DFT results

Nd₃CuGa₃ (space group C2/m) | DFT (r2SCAN) | formation energy from the elements -0.6 eV atom⁻¹
Cu2CdSiSe4 (space group P-42m) | DFT (r2SCAN) | formation energy from the elements -0.4 eV atom⁻¹
AlSb3O6 (space group Cmc21) | r²SCANh | formation energy from the elements -1.7 eV atom⁻¹
Sr₃TaAs₃O (space group Pnma) | r²SCAN+rVV10 | formation energy from the elements -1.7 eV atom⁻¹